Computed values

- Co5Se8 (space group F-43m): r²SCAN enthalpy of formation -0.30 eV/atom
- Pd2AgAuZn (space group Cmcm): GGA-PBEsol enthalpy of formation -0.31 eV/atom
- Pt2ZnGe2 (space group P-3m1): LDA (remark: doubtful: it includes the strain energy of another functional's geometry) enthalpy of formation -0.35 eV/atom
- HfTa2Nb2 (space group R-3m): r2SCAN+SOC (remark: doubtful: it includes the strain energy of another functional's geometry) enthalpy of formation 0.04 eV/atom
- Be3HgTeS3 (space group R3m): GGA-PBEsol enthalpy of formation -0.59 eV/atom
- Ba3Zn2Ge4 (space group C2/m): PET-OMat-S (machine-learned potential) enthalpy of formation -0.52 eV/atom
- Zr2TaS6 (space group C2/m): HSE06+D3(BJ) (remark: doubtful: it includes the strain energy of another functional's geometry) enthalpy of formation -1.61 eV/atom
- KGaSe2 (space group C2/c): r²SCAN enthalpy of formation -1.10 eV/atom
- Cs2CaI4 (space group I4/mmm): WC enthalpy of formation -1.96 eV/atom
- NbNi3 (space group P63/mmc): LDA (remark: doubtful: it includes the strain energy of another functional's geometry) enthalpy of formation -0.31 eV/atom [expt.: NbNi3 (δ): formation enthalpy = -130 kJ/mol]
- KCaClBr2 (space group Cmcm): SevenNet-0 (machine-learned potential) enthalpy of formation -2.17 eV/atom
- HfZr2Co (space group Cmc21): SevenNet-l3i5 (machine-learned potential) enthalpy of formation -0.25 eV/atom